DFT results

LuNi2B2C in I4/mmm, (100) surface, 3.4 Å thick by r2SCAN => surface energy γ 2.4 J/m^2
ordered Ge0.5Si0.5O2 in P-421m, (100) surface, 8.6 Å thick by r2SCAN (remark: doubtful: it includes the strain energy of another functional's geometry) => surface energy γ 1.3 J/m^2
ordered InP0.5As0.25Sb0.25 in Cm, (010) surface, 10.9 Å thick by PBE => surface energy γ 0.4 J/m^2
B1 MnO, (110) surface, 7.9 Å thick by rigid-ion Morse (force field) (remark: not the ground state) => surface energy γ 1.7 J/m^2
Ge2STe in Cm, (010) surface, 8.0 Å film by CHGNet 0.3.0 (machine-learned potential) => surface energy γ 0.1 J/m^2
anhydrite (CaSO4) in Cmcm, (001) surface, 14.0 Å thick by PET-OMAD-S (machine-learned potential) => surface energy γ 0.3 J/m^2
SnGeSiN4 in P21/m, (010) surface, 4.7 Å film by PBE+D3(BJ) (remark: doubtful: it includes the strain energy of another functional's geometry) => surface energy γ 2.2 J/m^2
K4PtNiH4 in P4/mmm, (110) surface, 5.7 Å film by PBEsol => surface energy γ 0.2 J/m^2
ScTaRuFe in P4mm, (110) surface, 8.7 Å thick by RPBE (remark: doubtful: it includes the strain energy of another functional's geometry) => surface energy γ 2.2 J/m^2
fluorite CdF2, (111) surface, 15.9 Å thick by PBE => surface energy γ 0.3 J/m^2
ThSi2-type BaGe2 in I41/amd, (110) surface, 6.7 Å thick by PBEsol => surface energy γ 0.6 J/m^2
ZnSnCTe in R3m, (11-20) surface, 5.6 Å thick by LDA (remark: doubtful: it includes the strain energy of another functional's geometry) => surface energy γ -0.3 J/m^2
ordered Hg0.5Zn0.5Se in P3m1, (11-20) surface, 8.3 Å thick by LDA (remark: doubtful: it includes the strain energy of another functional's geometry) => surface energy γ 0.3 J/m^2
RuNiSi4 in C2/m, (100) surface, 12.4 Å thick by PBEsol => surface energy γ 1.4 J/m^2
MoIr in P-6m2, (11-20) surface, 4.1 Å thick by PET-OMAD-S (machine-learned potential) => surface energy γ 3.0 J/m^2
Nb in Im-3m, (110) surface, 6.9 Å thick by SCAN (remark: doubtful: it includes the strain energy of another functional's geometry) => surface energy γ 2.2 J/m^2 [expt.: Nb (Im-3m): mean surface energy = 2.1 J/m² (high temperature, near melting point)]
rocksalt TiC in Fm-3m, (001) surface, 6.4 Å thick by PBE => surface energy γ 1.7 J/m^2 [expt.: TiC (Fm-3m): mean surface energy = 1.19 J/m² (face)]
Ga2AlSb3 in Imm2, (100) surface, 8.8 Å thick by CHGNet 0.3.0 (machine-learned potential) => surface energy γ 0.3 J/m^2
NbWC2 in P4/mmm, (110) surface, 8.8 Å thick by PBE (remark: doubtful: it includes the strain energy of another functional's geometry) => surface energy γ 1.2 J/m^2
LaNi2Si in R-3m, (11-20) surface, 4.0 Å thick by PBE (remark: doubtful: it includes the strain energy of another functional's geometry) => surface energy γ 1.4 J/m^2
hcp Ni in P63/mmc, (0001) surface, 16.1 Å film by PBEsol => surface energy γ 2.2 J/m^2 [expt.: Ni (Fm-3m): mean surface energy = 1.94 J/m² (at melting point, in vacuum, zero creep)]
ordered Ta0.5Nb0.5As0.5P0.5 in Imm2, (010) surface, 3.4 Å thick by PBE => surface energy γ 1.8 J/m^2
neighborite (NaMgF3), (001) surface, 5.4 Å thick by r2SCAN => surface energy γ 0.7 J/m^2
Fe3Co in Pmma, (100) surface, 5.9 Å film by PET-OMat-S (machine-learned potential) => surface energy γ 2.5 J/m^2